formula	symmetry	theory	remark	energy of mixing from TaVW4Mo2 and TaVCr4Mo2 in the P-4m2 structure [meV/atom]
TaVCr2W2Mo2	P-4m2, tetragonal	vdW-DF-cx	doubtful: it includes the strain energy of another functional's geometry	35.60